Calculated properties

ωB97M-V/SMD//B3LYP-D4 with no outer waters predicts that [RuO₂(H₂O)₄]²⁺(aq) (octahedral, triplet) has a highest occupied MO energy of -11.334 eV, an ε_LUMO (orbital may be diffuse) of -2.818 eV, an implicit-solvent free energy of solvation of -1063.4 kJ mol⁻¹ and a μ about the COM of 14.30 D. DD-r2SCAN + one-dimensional multiphonon theory with HSE06 coupling predicts that Sn_Hf–V_O in monoclinic hafnium(IV) oxide (on the O site with 3 Hf neighbours at a mean 2.08 Å, net spin 1 μB at charge +1 and 0 μB at charge 0) (remark: one charge is never the lowest (negative U); the host also self-traps holes; such values missed their lab check badly, and real capture can be far faster) has a direct nonradiative multiphonon hole capture cross section at T = 300 K, initial charge state 0 of 3.8e-23 cm². TASK on r2SCAN+rVV10 geometries predicts that a short-circuited Ru(0001)/Hf₀.₅Zr₀.₅O₂(111)/Ru(0001) capacitor with a polar Pca2_1 film (6 cation planes thick, ordered alloy, hcp Ru strained to fit the film, abrupt single-domain model, polarization counted from cubic fluorite, with Nb in place of all the outermost cations and 1/2 O added for each outermost cation at its top interface, polarized away from the top interface) (remark: not checked against measurements) has an electron barrier shift ΔΦ_e at the upper interface (nonstoichiometric minus stoichiometric) of -0.55 eV. r2SCAN+rVV10 gives the etch step (*O)3Si(NH2) + H2O(g) → (*O)3Si(OH) + NH3(g) (H2O replacing NH2) on OH-terminated SiO₂(101) (α-cristobalite, single silanols, 4.9 OH nm⁻²) (1.63 nm² cell) a HOMO level of the slab before the etch step (E_vac = 0) of -7.45 eV, a position of the slab's lowest empty level prior to reaction, with the vacuum level set to zero of -1.41 eV, a position of the slab's highest occupied electronic level after the step and loss of any gaseous product (vacuum level set to zero) of -8.06 eV and an E_LUMO of the reacted slab (E_vac = 0, any gas product removed) of -1.52 eV. DFT-PBEsol predicts that Y,Ga-codoped m-ZrO₂ (P21/c), 6.25% Y and 6.25% Ga per cation site, compensating V_O on 3.12% of O sites (stress-free, one quasi-random Zr28Y2Ga2O62 cell) (remark: not checked against measurements) has a total energy difference with respect to the polar Pca2_1 polymorph of -34.3 meV per formula unit. DFT-r2SCAN predicts that cleavage along the (101̄0) plane of tantalum(III) nitride (space group P6̄m2, no. 187) (WC-type structure, cut between atomic planes 1.70 Å apart, with N outermost on one side and Ta on the other) has a rigid-body separation energy E_sep at a crack opening of 0.15 Å of 0.294 J m-2, a rigid-body separation energy E_sep at a crack opening of 0.3 Å of 0.992 J m-2, a rigid-body separation energy E_sep at a crack opening of 0.45 Å of 1.884 J m-2, a rigid-body separation energy E_sep at a crack opening of 0.51 Å of 2.260 J m-2, a rigid-body separation energy E_sep at a crack opening of 0.6 Å of 2.822 J m-2 and a rigid-body separation energy E_sep at a crack opening of 0.8 Å of 4.004 J m-2. DFT-HSE06 gives O on N's site in beta-Si3N4 (space group P63/m) (on the 2c site with 3 Si neighbours at a mean 1.73 Å) a shortest O–Si bond length, q = -1 of 1.63 Å and an off-center distance of the O dopant, charge state -1 of 0.21 Å. scalar-relativistic LDA predicts that the Ru–I pair (neutral atoms, isolated) (lowest electronic state found, relative to the separate atoms) (remark: not checked against measurements) has an E_int at R = 0.8 Å of 643.6 eV, an E_int at R = 0.9 Å of 405.3 eV, an E_int at R = 1 Å of 261.7 eV, an E_int at R = 1.1 Å of 170.1 eV, an E_int at R = 1.2 Å of 109.7 eV and an E_int at R = 1.3 Å of 70.30 eV.